Simulation summary

* near-interfacial interstitial C in a stack of nitrided SiO2 on the polar faces of 4H-SiC, 2.2 Å into the amorphous SiO2 from interface 2, the C face, (000-1), of 4H-SiC against nitrided SiO2, bonded to 1 O + 1 Si at charge +2, bonded to 1 O + 2 Si at charge -2: HSE06 (remark: one site in one model; includes a wider rearrangement of the stack; not converged with the cell's size; this method missed its lab check) +2/0 CTL referenced to the 4H-SiC VBM 0.99 eV, energy of the 4H-SiC CBM above the +2/0 transition level 2.15 eV, (+2/0) charge transition level above the a-SiO2 VBM 3.27 eV, E_C − E_t (+2/0, a-SiO2) 4.20 eV